DFT results

| formula | case | method | remark | segregation energy from the same defect in bulk TiSi2 (negative if bound) [eV] |
|---|---|---|---|---|
| diffusion of the pair of substitutional Sb and a vacancy on Si sites along the (113) twin boundary in C54 TiSi2 | axes ordered a < b < c | PBEsol | not checked against measurements | -2.46 |